Simulation summary

A neutral Vac_Al center (next to 8 Al, 3 Nb and 1 W) in NbWAl₆ (#12) (24 atoms/cell) was studied in rSCAN, where its electronic density of states near the Fermi level (within about 0.4 eV) equals 0.206 states/eV per atom.
Within rev-vdW-DF2, a freestanding sheet of OsOF₃ (#63) (1 layer thick) is found to have a vacuum work function of 8.0 eV.
the (010) TaV₄Ga₃ surface (#71) (10.3 Å thick) was studied in r2SCAN+SOC, where its electronic density of states near the Fermi level (within about 0.2 eV) equals 0.831 states/eV per atom.
the (101̄0) Ti₅Co₇ surface (#164) (4.1 Å thick) was studied in DFT-r2SCAN (remark: doubtful), where its electronic density of states near the Fermi level (within about 0.2 eV) equals 1.014 states/eV per atom, its spin polarisation of the electronic states near the Fermi level equals -32.83 % and its maximum spin magnetic moment on a single atom equals 1.754 Bohr magnetons.
Mg₆SiGe₃ (#38) was studied in DFT-r2SCAN, where its mass density equals 3.328 g/cm³, its ⟨dNN⟩ equals 2.653 angstrom, its a-axis length equals 4.076 angstrom, its cell parameter along the b axis equals 9.812 angstrom, its unit-cell parameter c equals 9.777 angstrom and its average Si nearest-neighbor distance equals 2.415 angstrom.
Within MACE-MPA-0 (machine-learned potential), a neutral Sb interstitial in Ga5Al2As6Sb (R3m) (42-atom cell, from the pure elements) is found to have an E_f of 3.2 eV.
A (010) film of Ti2Nb2In (about 11 Å thick (on the ordered crystal's own axes)) was studied in HISS, where its calculated band gap equals 0.0 eV.
CsRbC2O2 (Cmcm) was studied in MACE-MPA-0 (machine-learned potential), where its E_f equals -0.9 eV/atom.
Within DFT-HSE06, a Fe_Al center in YAP (YAlO₃) (1/8 substitution) is found to have an a-axis length of 5.368 angstrom, a cell parameter along the b axis of 7.392 angstrom, a unit-cell parameter c of 5.182 angstrom, a mean dopant-site bond length (CN = 6) of 1.989 angstrom and an atomic volume change ΔΩ/Ω0 of 1.503 %.
Within DFT-r2SCAN, Rb₃Te₂Se (#143) is found to have a hole effective mass (harmonic mean over directions) of 1.485 m0.
Within r2SCAN+rVV10, Y₈Cu₃Au₃Zn₂ (#139) is found to have a V/N of 22 A^3/atom.
Y₂Cr₃FeCo₂C₂ (#69) was studied in PET-OMat-S (machine-learned potential) (remark: not the ground state), where its isotropic shear modulus μ (Hill approximation) equals 71.73 GPa, its Hill Young's modulus EH equals 182.5 GPa, its Γ-point frequency of the computational cell's topmost phonon branch equals 560.5 cm^-1, its energy of mixing ΔE_mix (reference states: YFe₂CoC and YCr₂CoC, both in space group P4/mmm) equals 7.238 meV per atom, its Poisson's ratio (Voigt–Reuss–Hill average) equals 0.272 and its polycrystalline longitudinal elastic wave velocity vl equals 5.769 km/s.
Within vdW-DF, a Li_Sc center in Sc₂C (#164) (1/18 substitution) is found to have an electronic density of states near the Fermi level (within about 0.4 eV) of 0.762 states/eV per atom.
Within DFT-HSE06, an Al_Cu center in L12 AuCu₃ (1/24 substitution) (remark: doubtful) is found to have an electronic density of states near the Fermi level (within about 0.4 eV) of 0.240 states/eV per atom.
Within DFT-HSE06, Mg₄PdAu₂ (#166) is found to have a calculated band gap of 0.0 eV.
A freestanding sheet of Sb₆SSe₃Te₅ (#8) (1 layer thick) was studied in r2SCAN+D3(BJ), where its cleavage energy equals 0.3 J/m².